We ran transition-state theory on HSE06-D3(BJ)//r²SCAN+rVV10 on the reaction O-H* + HfCp2Me2 → O-Hf(C5H5)2Me* + CH4 (HfCp2Me2 = bis(cyclopentadienyl)dimethylhafnium) at a full inhibitor layer of butylphosphonic acid (bound by BuPO3H2 + OH* → PC4H10O3* + H2O; 3.4 per nm²), less one molecule per cell, on amorphous SiO2 with 4.1 OH per nm² (1.45 nm² cell, gas at 10 Pa) (remark: not checked against measurements; a higher saddle may lie on the way; one patch of a glass that a learned potential made; the slab has a lower form; with estimated vibrations) and found that its log k (base 10, k in s⁻¹) for the surface reaction from the adsorbed state at 250 °C is 1.6.
When the reaction [C5H9O2]* + HfCp(NMe2)3 → NMe2* + [C5H9O2]Hf(C5H5)(NMe2)2* (HfCp(NMe2)3 = (cyclopentadienyl)tris(dimethylamido)hafnium) at a full inhibitor layer of pivalic acid (bound by tBuCOOH → C5H9O2* + ½ H2; 3.4 per nm²), less one molecule per cell, on bare Cu(111) (1.48 nm² cell, gas at 10 Pa) is calculated with transition-state theory on rev-vdW-DF2//r²SCAN+rVV10 (remark: not checked against measurements; a lower path may exist; with estimated vibrations), the log k (base 10, k in s⁻¹) for the surface reaction from the adsorbed state at 250 °C is -3.5.
When the reaction OH* + BuSH → SBu* + H2O (BuSH = butanethiol) on amorphous HfO2 film surface with an areal OH density of 6.7/nm² (1.19 nm² surface unit cell, gas-phase pressure of 10 Pa) is calculated with transition-state theory on optB88-vdW//r²SCAN+rVV10 (remark: r2SCAN+rVV10 missed its lab check on sticking probabilities; a lower path may exist; one patch of a glass that a learned potential made; with estimated vibrations), the log k (base 10, k in s⁻¹) for the surface reaction from the adsorbed state at 250 °C is 8.2.
We ran transition-state theory on rev-vdW-DF2//r²SCAN+rVV10 on the reaction acetone → C3H5O* + H* (as an enolate) on amorphous Al2O3 film surface with an areal OH density of 7.2/nm² (1.11 nm² surface unit cell, gas-phase pressure of 10 Pa) (remark: this method missed its lab check on sticking probabilities; a lower path may exist; includes a surface proton's move; one patch of a glass that a learned potential made; other bonds change too; the slab has a lower form; with estimated vibrations) and found that its log k (base 10, k in s⁻¹) for the surface reaction from the adsorbed state at 250 °C is 3.3.
We ran transition-state theory on ωB97M-V//r²SCAN+rVV10 on the reaction [C5H7O2]* + Hf(NMe2)4 → NMe2* + [C5H7O2]Hf(NMe2)3 (Hf(NMe2)4 = tetrakis(dimethylamido)hafnium) at a full inhibitor layer of acetylacetone (enol) (bound by Hacac + NH2* → C5H7O2* + NH3; 3.4 per nm²), less one molecule per cell, on a-Si3N4 slab terminated by NH2 (4.3 nm⁻²) and NH (4.3 nm⁻²) (1.16 nm² surface unit cell, gas-phase pressure of 10 Pa) (remark: not checked against measurements; from a constrained structure, not a true saddle; its edge-sharing tetrahedra may be unusually reactive; one patch of a glass that a learned potential made; the slab has a lower form; with estimated vibrations) and found that its log k (base 10, k in s⁻¹) for the surface reaction from the adsorbed state at 250 °C is -25.0.
We ran transition-state theory on ωB97M-V//r²SCAN+rVV10 on the reaction BuSH → SBu* + H* (by S-H scission, opening one of the surface's Si-Si bonds; BuSH = butanethiol) on Si(100)-(2×1), with one OH and one H on each dimer, and every OH on the same side of the row (1.18 nm² cell, gas at 10 Pa) (remark: r2SCAN+rVV10 missed its lab check on sticking probabilities; with estimated vibrations) and found that its log k (base 10, k in s⁻¹) for the surface reaction from the adsorbed state at 250 °C is -5.4.
When the reaction [C2H3O2]* + Mo(cht)(CO)3 → [C2H3O2]Mo(cht)(CO)2* + CO (Mo(cht)(CO)3 = tricarbonyl(cycloheptatriene)molybdenum) at a full inhibitor layer of acetic acid (bound by AcOH → C2H3O2* + ½ H2; 7.4 per nm²), less one molecule per cell, on bare W(110) slab (1.48 nm² surface unit cell, gas-phase pressure of 10 Pa) is calculated with transition-state theory on optB88-vdW//r²SCAN+rVV10 (remark: not checked against measurements; a lower path may exist; from a constrained structure, not a true saddle; with estimated vibrations), the log k (base 10, k in s⁻¹) for the surface reaction from the adsorbed state at 250 °C is -10.4.
When the reaction HfCpCl3 → Hf(C5H5)Cl2* + Cl* (HfCpCl3 = trichloro(cyclopentadienyl)hafnium) on bare Ru(0001) (1.01 nm² cell, gas at 10 Pa) is calculated with transition-state theory on rev-vdW-DF2//r²SCAN+rVV10 (remark: this method missed its lab check on sticking probabilities; the adsorbed molecule has a nearly broken bond), the log k (base 10, k in s⁻¹) for the surface reaction from the adsorbed state at 250 °C is 5.7.
When the reaction HexSH → SH* + C6H13* (HexSH = hexanethiol) on bare TiN(100) (1.16 nm² cell, gas at 10 Pa) is calculated with transition-state theory on rev-vdW-DF2//r²SCAN+rVV10 (remark: this method missed its lab check on sticking probabilities; crowded by its periodic images; with estimated vibrations), the log k (base 10, k in s⁻¹) for the surface reaction from the adsorbed state at 250 °C is 2.9.
We ran transition-state theory on rev-vdW-DF2//r²SCAN+rVV10 on the reaction O-H* + Ru(tmm)(CO)3 → O-Ru(CO)3(tmm·H)* (Ru(tmm)(CO)3 = tricarbonyl(trimethylenemethane)ruthenium) at a full inhibitor layer of acetic acid (bound by AcOH + OH* → C2H3O2* + H2O; 5.6 per nm²), less one molecule per cell, on Cu2O(100) with bridging OH at an areal density of 5.6/nm², standing in for copper's native oxide (1.43 nm² surface unit cell, gas-phase pressure of 10 Pa) (remark: not checked against measurements; other bonds change too; with estimated vibrations) and found that its log k (base 10, k in s⁻¹) for the surface reaction from the adsorbed state at 250 °C is -6.0.